Calculated properties

amorphous SiOₓ with x = 1.75 (modelled as Si40O70), reaction Si-O + HCl → Si-Cl + H-O of one molecule with one Si-O bond, at one 1.65 Å bond picked for a low transition state, with the attacked Si bonded to 3 O and 1 Si, and the leaving O to 2 Si at an angle of 135° to the bond
functional: r2SCAN+rVV10
remark: barely checked against measurements; the glass is a bond-switching model; probably about 0.2 eV too low, to judge by coupled cluster on molecules
ΔE‡ (relative to the separated gas molecule and glass): 0.25 eV
barrier to reaction from the molecule's energetically most favourable state beside the bond: 0.59 eV

α-cristobalite SiO₂(101) with a single-silanol density of 4.9 nm⁻², reaction Mg-O-H* + TiCl4 → Mg-O-TiCl3* + HCl (next cycle's ligand exchange; following O-H* + MgCp2 → O-Mg(C5H5)* + CpH and then O-Mg(C5H5)* + H2O → O-Mg(OH)* + CpH; the grafted Mg is bonded to two O and one OH of the surface), slab area 1.63 nm² per cell
functional: HSE06-D3(BJ)//r2SCAN+rVV10
remark: r2SCAN+rVV10 missed its lab check on barriers; the reference surface relaxed to a lower form; the starting fragment isn't quite the equation's
E(TS) − E(separated reactants): -0.68 eV
reverse barrier height measured from the adsorbed product state: 0.35 eV

non-crystalline HfAl₂O₅, reaction Al-O + H2 → Al-H + H-O of one molecule with one Al-O bond, attack at the Al of one AlO5 unit, 1.82 Å bond taken as typical, leaving O shared by 3 Al at 98° and 132° to this bond
functional: PBE0-D3(BJ) on r2SCAN+rVV10 geometries
remark: barely checked against measurements; a learned potential made the glass; other bonds change too; probably about 0.2 eV too low, to judge by coupled cluster on molecules; the search is unsure in glasses with a metal; the attacked bond doesn't fully break
ΔE‡ (relative to the separated gas molecule and glass): 2.44 eV
barrier to reaction from the molecule's energetically most favourable state beside the bond: 1.44 eV

non-crystalline ZrSiO₄, reaction Si-O + NH3 → Si-NH2 + H-O of one molecule with one Si-O bond, lowest located in a site search for this bond type
functional: r2SCAN+rVV10
remark: barely checked against measurements; a learned potential made the glass; probably about 0.2 eV too low, to judge by coupled cluster on molecules; the search is unsure in glasses with a metal; a higher saddle may lie on the way
ΔE‡ (relative to the separated gas molecule and glass): 0.04 eV

PSG with a 1:8 P:Si atomic ratio (modeled as Si₃₂P₄O₇₄), reaction Si-O + CH3OH → Si-OCH3 + H-O of one molecule with one Si-O bond, single typical site: bond length 1.61 Å, Si under attack with 4 O neighbors, departing O with 2 Si neighbors and a bond angle of 132°
functional: PBE0-D3(BJ) on r2SCAN+rVV10 geometries
remark: barely checked against measurements; the glass is a bond-switching model; probably about 0.2 eV too low, to judge by coupled cluster on molecules
ΔE‡ (relative to the separated gas molecule and glass): 1.83 eV
barrier to reaction from the molecule's energetically most favourable state beside the bond: 2.36 eV

porous OSG (SiCOH) network of composition Si₂₇C₁₈O₄₅H₅₄ with three Si atoms for every two methyl groups, reaction Si-O + H2S → Si-SH + H-O of one molecule with one Si-O bond, for cleavage of one 1.61 Å bond selected for a low transition-state energy, where the attacked Si has 4 O neighbors and the departing O has 2 Si neighbors, with an Si–O–Si angle of 146°
functional: rev-vdW-DF2 on r2SCAN+rVV10 geometries
remark: barely checked against measurements; the glass is a bond-switching model; probably about 0.2 eV too low, to judge by coupled cluster on molecules
ΔE‡ (relative to the separated gas molecule and glass): 1.34 eV
barrier to reaction from the molecule's energetically most favourable state beside the bond: 1.71 eV

non-crystalline Hf₂Si₂O₅N₂, reaction Si-O + NH3 → Si-NH2 + H-O of one molecule with one Si-O bond, mean value for 3 representative bonds
functional: PBE0-D3(BJ) on r2SCAN+rVV10 geometries
remark: barely checked against measurements; a learned potential made the glass; probably about 0.2 eV too low, to judge by coupled cluster on molecules; the search is unsure in glasses with a metal; a higher saddle may lie on the way; at some sites a higher saddle may lie on the way; at some sites it includes a lasting rearrangement of the glass
ΔE‡ (relative to the separated gas molecule and glass): 2.63 eV

non-crystalline TiSi₂O₆, reaction Si-O + H2O → Si-OH + H-O of one molecule with one Si-O bond, one site selected for a low-lying product, d(Si–O) = 1.64 Å, ∠Si–O–Ti = 140°, attacked Si with 4 O neighbors, leaving O with 1 Si and 1 Ti
functional: r2SCAN+rVV10
remark: barely checked against measurements; a learned potential made the glass; probably about 0.2 eV too low, to judge by coupled cluster on molecules; the search is unsure in glasses with a metal
ΔE‡ (relative to the separated gas molecule and glass): 0.08 eV